- BiAs (R3m): r²SCAN+rVV10 stiffness coefficient c11 116 GPa, stiffness coefficient c12 30.5 GPa, stiffness coefficient c13 27.8 GPa, stiffness coefficient c33 46.7 GPa, stiffness coefficient c44 24.1 GPa, stiffness coefficient c14 -16.9 GPa
- Co2IrPd (#166): r2SCAN meta-GGA E_form 0.1 eV/atom
- ScRhPt6 (P4/mmm): r2SCAN meta-GGA average interband ε₂ between 800 and 2500 nm 57
- Sc5Rh4Ag (#123): r2SCAN meta-GGA PDOS(EF) of scandium 3d orbitals per eV per atom of Sc 0.36, PDOS(EF) of rhodium 4d orbitals per eV per atom of Rh 0.20, PDOS(EF) of silver 4d orbitals per eV per atom of Ag 0.060